Crystal, Space group, Case, Theory, Remark, ΔE relative to Pbam [meV per atom]
cubic PZO, -, -, PBEsol, -, 56.53
inverse spinel cadmium orthostannate, Imma, -, LDA, doubtful: it includes the strain energy of another functional's geometry, 27.01
niobium(V) oxide, P21/m, -, PBE+D3(BJ), -, -34.53
zinc silicate, Fd-3m, -, r²SCAN, -, -74.38
Sr2Mn2O5 (strontium manganese oxide), P4/mmm, relaxed from Cmmm, LDA, not the ground state; doubtful: it includes the strain energy of another functional's geometry, 7.48